Calculations on an O atom (bonded to 3 In and 1 Ga; 3.17 Å from the defect) at an O vacancy with one H 2.3 Å away (charge -1; as H on metal; the missing O was bonded to 4 In; the metals nearest to the vacant site are Ga at 1.6 Å, In at 2.2 Å, In at 2.3 Å, In at 2.6 Å and In at 3.7 Å) in amorphous indium gallium oxide with an atomic In:Ga ratio of 3:1 with DFT-r2SCAN (remark: such values missed their lab check; a learned potential made the glass; it may ionize in a larger cell; metals trap two of the electrons, and in HSE06 such forms are almost never as stable as charge +1) yield a C_Q(¹⁷O) of -1.98 MHz and a η (EFG) of 0.70.

Calculations on an O atom (bonded to 1 In, 1 Ga and 1 Zn; 3.42 Å from the defect) at interstitial H (charge -1; as a hydroxyl; nearest metals Zn at 2.4 Å, Ga at 2.6 Å, Zn at 2.6 Å, Ga at 2.7 Å and Zn at 2.8 Å) in amorphous 1:1:4 indium-gallium-zinc oxide with DFT-r2SCAN (remark: such values missed their lab check; a learned potential made the glass; the structure isn't a minimum in HSE06; it may ionize in a larger cell; metals trap two of the electrons, and in HSE06 such forms are almost never as stable as charge +1; includes a lasting rearrangement of the glass) yield a C_Q(¹⁷O) of 5.16 MHz and a η (EFG) of 0.42.

With HSE06 on r²SCAN geometries, we obtain for an O atom (bonded to 1 In and 2 Ga; 3.26 Å from the defect) at an O vacancy (charge 0; the missing O was bonded to 2 In and 1 Ga; nearest metals Ga at 1.6 Å, In at 1.7 Å, In at 2.7 Å, In at 2.9 Å and Ga at 3.4 Å) in amorphous indium gallium oxide with an atomic In:Ga ratio of 1:2 (remark: such values missed their lab check; a learned potential made the glass) a C_Q(¹⁷O) of 6.32 MHz.

Calculations on an O atom (bonded to 3 In and 1 Zn; 3.10 Å from the defect) at an O vacancy holding one H (charge -1; as H on metal; the missing O was bonded to 2 In, 1 Ga and 1 Zn; nearest metals Ga at 1.8 Å, In at 2.1 Å, In at 2.2 Å, Zn at 2.2 Å and In at 3.5 Å) in amorphous 5:1:3 indium-gallium-zinc oxide with HSE06 on r²SCAN geometries (remark: such values missed their lab check; a learned potential made the glass; it may ionize in a larger cell; metals trap two of the electrons, and in HSE06 such forms are almost never as stable as charge +1) yield a C_Q(¹⁷O) of -1.70 MHz.

With LAK on r²SCAN geometries, we obtain for an O atom (bonded to 2 In and 1 Ga; 3.51 Å from the defect) at an O vacancy with one H 2.3 Å away (charge -1; as H on metal; the missing O was bonded to 1 In and 2 Ga; the metals nearest to the vacant site are Ga at 1.7 Å, In at 1.7 Å, Ga at 2.2 Å, Zn at 3.2 Å and In at 3.2 Å) in amorphous 2:1:1 indium-gallium-zinc oxide (remark: such values missed their lab check; a learned potential made the glass; it may ionize in a larger cell; metals trap two of the electrons, and in HSE06 such forms are almost never as stable as charge +1) a C_Q(¹⁷O) of 4.87 MHz.

Calculations on an O atom (bonded to 2 Ga and 1 Zn; 3.33 Å from the defect) at interstitial H (charge +1; as a hydroxyl; nearest metals Ga at 2.3 Å, Ga at 2.6 Å, Ga at 2.7 Å, Ga at 3.1 Å and Ga at 3.3 Å) in amorphous gallium zinc oxide with an atomic Ga:Zn ratio of 2:1 with DFT-r2SCAN (remark: such values missed their lab check; a learned potential made the glass; includes a lasting rearrangement of the glass) yield a C_Q(¹⁷O) of 5.97 MHz and a η (EFG) of 0.38.

Calculations on an O atom (bonded to 3 Ga; 2.53 Å from the defect) at an O vacancy holding two H (charge +2; as one H on metal and a hydroxyl; the missing O was bonded to 3 Ga; nearest metals Ga at 1.8 Å, Ga at 1.8 Å, Ga at 2.3 Å, Ga at 2.9 Å and Ga at 3.3 Å) in Ga2O3 with an amorphous structure with LAK on r²SCAN geometries (remark: such values missed their lab check; a learned potential made the glass) yield a C_Q(¹⁷O) of 4.64 MHz.

With LAK on r²SCAN geometries, we obtain for an O atom (bonded to 4 In; 3.55 Å from the defect) at two interstitial H from a split H2 (charge 0; as one H on metal and a hydroxyl; the metals nearest to either H are Zn at 1.6 Å, Zn at 2.4 Å, In at 2.5 Å, Zn at 2.6 Å and In at 2.7 Å) in amorphous In-Zn oxide (In:Zn = 2:1) (remark: such values missed their lab check; a learned potential made the glass) a C_Q(¹⁷O) of 3.20 MHz.

With DFT-r2SCAN, we obtain for an O atom (bonded to 3 In; 3.50 Å from the defect) at interstitial H (charge +1; as a hydroxyl; nearest metals In at 2.3 Å, Ga at 2.4 Å, Ga at 2.7 Å, In at 3.0 Å and In at 3.2 Å) in amorphous indium gallium oxide with an atomic In:Ga ratio of 2:1 (remark: such values missed their lab check; a learned potential made the glass) a C_Q(¹⁷O) of 5.53 MHz and a η (EFG) of 0.38.

Calculations on an O atom (bonded to 1 Ga and 2 Zn; 3.04 Å from the defect) at an O vacancy holding one H (charge -1; as H on metal; the missing O was bonded to 2 Ga and 1 Zn; nearest metals Zn at 1.7 Å, Ga at 1.7 Å, Ga at 2.1 Å, Zn at 3.4 Å and Ga at 3.5 Å) in amorphous gallium zinc oxide with an atomic Ga:Zn ratio of 1:1 with LAK on r²SCAN geometries (remark: such values missed their lab check; a learned potential made the glass; metals trap two of the electrons) yield a C_Q(¹⁷O) of 3.48 MHz.

With LAK on r²SCAN geometries, we obtain for an O atom (bonded to 2 In and 2 Ga; 4.00 Å from the defect) at interstitial H (charge -1; as a hydroxyl; nearest metals Zn at 2.6 Å, Zn at 2.7 Å, Ga at 2.7 Å, In at 2.8 Å and Ga at 2.9 Å) in amorphous 1:3:2 indium-gallium-zinc oxide (remark: such values missed their lab check; a learned potential made the glass; metals trap two of the electrons, and in HSE06 such forms are almost never as stable as charge +1) a C_Q(¹⁷O) of -2.74 MHz.

With LAK on r²SCAN geometries, we obtain for an O atom (bonded to 1 In, 1 Ga and 2 Zn; to 1 In, 1 Ga and 1 Zn without the defect; 2.63 Å from the defect) at interstitial H (charge -1; as H on metal; nearest metals Zn at 1.6 Å, Zn at 1.9 Å, Ga at 2.5 Å, Zn at 2.6 Å and Ga at 3.0 Å) in amorphous 1:1:2 indium-gallium-zinc oxide (remark: such values missed their lab check; a learned potential made the glass; usually not the lowest form at this charge) a C_Q(¹⁷O) of 4.18 MHz.

Calculations on an O atom (bonded to 1 In and 3 Zn; 3.34 Å from the defect) at an O vacancy (charge 0; the missing O was bonded to 1 Ga and 3 Zn; nearest metals Ga at 1.4 Å, Zn at 1.7 Å, Zn at 1.8 Å, Zn at 2.5 Å and Zn at 3.5 Å) in amorphous In-Ga-Zn oxide (In:Ga:Zn = 1:3:6) with DFT-r2SCAN (remark: such values missed their lab check; a learned potential made the glass) yield a C_Q(¹⁷O) of 1.13 MHz and a η (EFG) of 0.28.

With DFT-r2SCAN, we obtain for an O atom (bonded to 2 In, 1 Ga and 1 Zn; 2.88 Å from the defect) at an O vacancy holding one H (charge -1; as H on metal; the missing O was bonded to 1 In and 2 Ga; nearest metals In at 1.8 Å, Ga at 1.8 Å, Ga at 2.4 Å, Zn at 2.8 Å and In at 2.9 Å) in amorphous In-Ga-Zn oxide (In:Ga:Zn = 2:3:1) (remark: such values missed their lab check; a learned potential made the glass; metals trap two of the electrons, and in HSE06 such forms are almost never as stable as charge +1) a C_Q(¹⁷O) of -1.71 MHz and a η (EFG) of 0.46.

With LAK on r²SCAN geometries, we obtain for an O atom (bonded to 1 In, 1 Ga and 3 Zn at 1.88 to 2.38 Å) in amorphous 2:1:3 indium-gallium-zinc oxide (defect-free, quenched sample 7) (remark: such values missed their lab check; a learned potential made the glass) a C_Q(¹⁷O) of -0.95 MHz.

With DFT-r2SCAN, we obtain for an O atom (bonded to 1 In and 3 Zn; 2.62 Å from the defect) at interstitial H (charge +1; as a hydroxyl; nearest metals Zn at 2.5 Å, Zn at 2.5 Å, Zn at 2.5 Å, In at 2.7 Å and In at 2.8 Å) in amorphous indium zinc oxide with an atomic In:Zn ratio of 1:1 (remark: such values missed their lab check; a learned potential made the glass; includes a lasting rearrangement of the glass) a C_Q(¹⁷O) of 2.31 MHz and a η (EFG) of 0.53.